First-principles data

## Pd9CuBi2 in P4/mmm, Sb substituting for Bi, 1 in 4
MACE-MPA-0 (machine-learned potential) results
substitution energy: -0.5 eV

## CaPt₂Au₄ in I4/mmm
DFT (r2SCAN) results
C33: 228.4 GPa
C44: 30.74 GPa
Poisson's ratio from the Hill-averaged bulk and shear moduli: 0.379
polycrystalline P-wave velocity: 3.545 km/s
shear sound speed (polycrystalline): 1.564 km/s
Debye temperature ΘD from the average sound velocity: 198.6 K

## (10-11)-oriented Fe₂Co₃ surface in R-3m, 8.5 Å film
optPBE-vdW results
remark: not the ground state
work function: 4.7 eV

## NaBa₃SbO₆ in R-3c
hybrid DFT (HSE06) results
calculated largest energy gap near the Fermi level: 4.676 eV
calculated E_gap (HOMO-LUMO): 4.676 eV